diffusion of the interstitial Al along the Σ5 (210)[001] symmetric tilt grain boundary in rock-salt TiN by RPBE (remark: not checked against measurements) -> segregation energy relative to the same defect in bulk TiN (negative = favourable) -6.69 eV
reaction AlCpCl2* → AlCl2* + (Cp)* on Al-terminated Ni2Al3(10-11) by optB88-vdW//rev-vdW-DF2 (remark: the same calculation in rev-vdW-DF2 missed its lab check) -> energy barrier for the surface reaction from the adsorbed initial state 0.30 eV, transition-state energy relative to the gas-phase reactant -2.29 eV
gaseous Sb(NH2)2, name: diamidoantimony by binary-encounter-Bethe (BEB) theory on G0W0 levels//ωB97X-D3(BJ) (remark: not checked against measurements) -> total ionization cross section at an incident electron energy of 50 eV 10.6 Å², total ionization cross section at an incident electron energy of 70 eV 10.8 Å², total ionization cross section at an incident electron energy of 100 eV 10.2 Å², total ionization cross section at an incident electron energy of 200 eV 7.85 Å², total ionization cross section at an incident electron energy of 500 eV 4.48 Å², total ionization cross section at an incident electron energy of 1000 eV 2.69 Å²
a single Ta adatom on Ir(110) by transition-state theory on r2SCAN+rVV10 with PBEsol's prefactor (remark: this method missed its lab check on barriers; the program warned about an electronic state; the slab's magnetism may be an artefact) -> jump rate per path in the next-easiest direction after the easiest at 25 °C 8.1e-26 s⁻¹, jump rate per path in the next-easiest direction after the easiest at 100 °C 2.5e-18 s⁻¹, jump rate per path in the next-easiest direction after the easiest at 250 °C 8.6e-10 s⁻¹, jump rate per path in the next-easiest direction after the easiest at 400 °C 4.7e-05 s⁻¹
V_O defect in the interface region of a-ZrO2 on a-Al2O3, 5.2 Å into the amorphous Al2O3 from interface 1, total charge 0, reaction: the O vacancy + H2 → 2 H on its cations by RPBE + transition-state theory with a kT/h prefactor (remark: one path at one site in one model; not checked against measurements) -> log10 of the zero-point-energy-corrected forward reaction frequency in Hz (s⁻¹) at 125 °C 6.0, log10 of the zero-point-energy-corrected forward reaction frequency in Hz (s⁻¹) at 400 °C 9.1, base-10 logarithm of the reverse rate constant (s⁻¹) including zero-point energy at 125 °C -8.4, base-10 logarithm of the reverse rate constant (s⁻¹) including zero-point energy at 400 °C 0.6
amorphous oxide of Ga and Zn in the atomic ratio 2:1, O atom (neighbours Ga at 1.91 Å (which has 3 O), Zn at 1.94 Å (4 O), Zn at 2.11 Å (4 O), Zn at 2.13 Å (4 O); 2.37 Å from the defect) at an O vacancy (charge 0; the missing O was bonded to 2 Ga and 1 Zn; nearest metals Ga at 1.4 Å, Ga at 1.5 Å, Zn at 2.1 Å, Zn at 3.1 Å and Ga at 3.1 Å) by r2SCAN (remark: such values missed their lab check; a learned potential made the glass) -> ¹⁷O C_Q 2.10 MHz, η (EFG) 0.83
m-HfO2, N–N defect pair (N_O–N_O), on the O site with 3 Hf neighbours at a mean 2.08 Å and the O site with 3 Hf neighbours at a mean 2.08 Å, net spin 0 μB at charge 0 and 1 μB at charge -1, in a metastable form at charge -1 by r2SCAN + one-dimensional multiphonon theory with HSE06 coupling (remark: it has rearranged away from the named sites; one charge is never the lowest (negative U); such values missed their lab check badly, and real capture can be far faster) -> electron capture cross-section σn at 300 K via direct multiphonon emission, defect charge q = 0 before capture 7.3e-17 cm²
InP(110), clean surface, band of the rock of CH3 bonded to N (the lower in wavenumber of 2 such; 3 modes per cell) at the reacting site after the step SiMe3(NMe2) → SiMe3* + NMe2*, 1.5 nm² cell by rev-vdW-DF2 (remark: not checked against measurements; the product may have lower forms) -> absolute IR intensity A per cell (E-field perpendicular to the surface) 0.4 km/mol
sapphire (Al2O3), substitutional Ta impurity at the Al site (Ta_Al), charge -1, spin 3/2, about C3 symmetry, nucleus: Ta with 6 O at 2.11 to 2.16 Å, part of the defect and with the most spin by PBEsol on HSE06 geometries -> integrated spin magnetization in the atom's Voronoi volume 1.935 electrons
Si0.5Ge0.5(100)-(2×1), with one H on each dimer atom, reaction Si-H* + AlCl3 → Si-AlCl2* + HCl (ligand exchange on a hydrogen-ended surface), 1.22 nm² cell by transition-state theory on ωB97M-V//r2SCAN+rVV10 with a CCSD(T) cluster correction (remark: not checked against measurements; one random arrangement of the alloy; the products lie above the transition state) -> base-10 logarithm of the per-site rate (s⁻¹, per free site) of barrier crossing from the gas at 1 Torr and 100 °C -10.3, base-10 logarithm of the per-site rate (s⁻¹, per free site) of barrier crossing from the gas at 1 Torr and 200 °C -7.7, base-10 logarithm of the per-site rate (s⁻¹, per free site) of barrier crossing from the gas at 1 Torr and 300 °C -6.0, base-10 logarithm of the per-site rate (s⁻¹, per free site) of barrier crossing from the gas at 1 Torr and 400 °C -4.7, log10 k (s⁻¹) for barrier crossing from the adsorbed state, 100 °C -9.1, log10 k (s⁻¹) for barrier crossing from the adsorbed state, 200 °C -4.4
amorphous oxide of Ga and Zn in the atomic ratio 5:1, O atom (bonded to 2 Ga and 1 Zn; 3.30 Å from the defect) at an O vacancy holding two H (charge 0; as two H on metals; the missing O was bonded to 3 Ga; nearest metals Ga at 1.7 Å, Ga at 1.9 Å, Ga at 2.1 Å, Zn at 2.9 Å and Ga at 3.0 Å) by LAK on r2SCAN geometries (remark: such values missed their lab check; a learned potential made the glass) -> ¹⁷O C_Q 4.27 MHz
exchange reaction AlF3(g) + BBr3(g) → AlBrF2(g) + BBr2F(g) by transition-state theory with Eckart tunneling on CCSD(T)//ωB97X-D3(BJ) (remark: not checked against measurements; in ωB97M-V at 300 °C it's limited by collisions, so only an upper bound; overstated, as the saddle lies below the reactants; its basis overbinds saddles with such heavy atoms, so the barrier is probably too low) -> log10(k∞/cm³ molecule⁻¹ s⁻¹) at 100 °C -9.6, log10(k∞/cm³ molecule⁻¹ s⁻¹) at 200 °C -9.5, log10(k∞/cm³ molecule⁻¹ s⁻¹) at 300 °C -9.5, log10(k∞/cm³ molecule⁻¹ s⁻¹) at 400 °C -9.8
P substituted at the Ni position in non-crystalline Ni60Nb40, mean over sites by RPBE on r2SCAN geometries (remark: not checked against measurements; a learned potential made the glass; only 2 sites gave a value) -> E_f of the substitutional defect relative to bulk P and bulk Ni -1.26 eV
non-crystalline InGaZnO4 formed by cooling at 3 kelvin per picosecond, O atom (bonded to 3 In and 1 Zn; 2.58 Å from the defect) at an O vacancy with one H 4.4 Å away (charge +1; as H on metal; the missing O was bonded to 2 Ga and 1 Zn; the metals nearest to the vacant site are Ga at 1.8 Å, Ga at 2.0 Å, Zn at 2.7 Å, Zn at 2.9 Å and Zn at 3.2 Å) by r2SCAN (remark: not checked against measurements; a learned potential made the glass; without the cell's charged background, about 0.2 eV higher per unit of positive charge; with the core hole its sign may differ) -> initial-state oxygen 1s core-electron binding energy minus its mean value in the film without defects -0.46 eV, change in the atom's initial-state O 1s binding energy on introducing the defect -0.62 eV
amorphous Si2N2O with surface densities of 1.7 NH2, 3.4 OH and 3.4 NH per nm², C atom (bonded to 3 H and Al; one of 3 alike) of intact adsorbed AlMe3, coverage 0.85 per nm² by r2SCAN ΔSCF on r2SCAN+rVV10 geometries (remark: its lab check passed, but had no case like this; one small patch, and a learned potential made the glass; the surface is metastable, as it has a lower form) -> C 1s core-level binding energy (CLBE, from the surface's pre-adsorption vacuum level, aligned to one measured peak) 287.87 eV
Mo-site Hf next to a S-site O in an unsupported 2H-MoS2 monolayer by r2SCAN+rVV10 -> equilibrium charge state at midgap -1 e
O-deficient site (V_O) with added N close to the a-HfO2/a-SiO2 interface, 5.5 Å into the amorphous HfO2 from interface 1 by r2SCAN (remark: one site in one model; a metastable level in HSE06; the defect moves or rebonds away from this site; includes a wider rearrangement of the stack; an unsure charge correction; the same calculation in HSE06 missed its lab check) -> (+4/+3) charge transition level above the a-HfO2 VBM 1.75 eV, (+3/+2) charge transition level above the a-HfO2 VBM 1.33 eV
the reaction SiFCH3* → SiCH3* + F* on Mo/Si-terminated tetragonal MoSi2(110) by rev-vdW-DF2 (remark: not checked against measurements) -> reaction energy for separately adsorbed reactants and products 0.07 eV
orthorhombic IrSi (space group Pnma), Li diffusion by exchange with a vacancy, on Si's site, paired with a vacancy of Si, axes b < a < c by optB86b-vdW on r2SCAN geometries (remark: the same calculation in r2SCAN missed its lab check) -> Q at fixed vacancy concentration 0.61 eV
the gas-phase protolysis TaI5 + (CH3)2NNH2 → Ta(CH3N(CH3)NH)I4 + HI by transition-state theory with Eckart tunneling on PBE0-D3(BJ)//ωB97X-D3(BJ) (remark: the same calculation in ωB97M-V missed its lab check on rates; overstated, as the saddle lies below the reactants) -> log10(k∞/cm³ molecule⁻¹ s⁻¹) at 100 °C -14.7, log10(k∞/cm³ molecule⁻¹ s⁻¹) at 200 °C -14.9, log10(k∞/cm³ molecule⁻¹ s⁻¹) at 300 °C -15.0, log10(k∞/cm³ molecule⁻¹ s⁻¹) at 400 °C -15.1
reaction of adsorbed Al(N(CH3)2)2 with adsorbed RuCl2(CO)3 to give adsorbed Al(N(CH3)2)2Cl and RuCl(CO)3 on the Al/Ru-terminated (110) surface of RuAl by optB88-vdW//rev-vdW-DF2 (remark: the same calculation in rev-vdW-DF2 missed its lab check; the barrier may be too low, as DFT didn't follow the whole path) -> ETS − EIS, with the reactants adsorbed separately as the initial state 0.39 eV
cubic TaN (space group Fm-3m), unsupported 0.38-nm-thick nanosheet with (111) faces, made, 3 atomic layers, both faces Ta-terminated, 300 K, current along [1-21] by PBEsol + non-self-consistent spin-orbit coupling on rescaled r2SCAN geometries (remark: not checked against measurements) -> ballistic conductance per unit width for a Fermi level shift of -0.2 eV 4.86 G₀/nm, ballistic conductance per unit width for a Fermi level shift of -0.1 eV 5.00 G₀/nm, ballistic conductance per unit width for a Fermi level shift of +0.1 eV 5.47 G₀/nm, ballistic conductance per unit width for a Fermi level shift of +0.2 eV 5.63 G₀/nm
Ca adatom on free-standing 1H-WSe2 monolayer with a WSe_3 vacancy cut from the upper face, one W removed with three of its Se neighbours, at its deepest site by r2SCAN+rVV10 -> height above the mid-plane of the sheet 0.74 Å, atoms-in-molecules (AIM) charge on Ca 1.42 e, μ_Ca (Hirshfeld) 0.00 μB, total magnetic moment 0.0 μB, shortest Ca–Se distance d_min 2.97 Å, shortest Ca–W distance d_min 3.44 Å
Ga dangling bond back-bonded to three N atoms near the interface of SiO2 on the polar faces of GaN, 0.7 Å into the GaN from interface 1, the Ga face, (0001), of GaN against SiO2, total charge 0, reaction: among the atoms of Ga• + H2S, a step that breaks Ga-O, Ga-O and S-H and forms Ga-H and Ga-S by r2SCAN (remark: one path at one site in one model; a more direct path may be much lower; the top is that of the reactants' approach, before the bond breaks; only H's modes are counted, with one too many at the saddle; not checked against measurements) -> zero-point energy of the transition state minus that of the reactant state, with hydrogen -0.005 eV, ΔE_ZPE‡ (forward, D) -0.003 eV, ΔE_ZPE,rev (H) 0.034 eV, ZPE(transition state) − ZPE(final state) for deuterium 0.024 eV, ZPE correction to the reaction energy (H) -0.039 eV, ΔZPE of reaction for D -0.028 eV